Computed values

## InMg7 (space group I4/mmm), (101) surface plane, a half-occupied layer of In termination above Mg
r2SCAN meta-GGA results
displacement of surface indium atoms away from the middle of the slab: -0.27 Å

## Bi3CuO6 (space group P2/m), (110) surface plane, O termination above O and BiO
r2SCAN meta-GGA results
displacement of surface oxygen atoms away from the middle of the slab: -0.38 Å

## NiRuF6 (space group R-3), (0001) surface, ending in half a plane of Ni over 3 F
r²SCAN+U results
displacement of surface nickel atoms away from the middle of the slab: -2.17 Å

## alpha-Sb2Zr, (110) surface plane, a half-occupied layer of Sb termination above Sb
r2SCAN meta-GGA results
displacement of surface antimony atoms away from the middle of the slab: 0.08 Å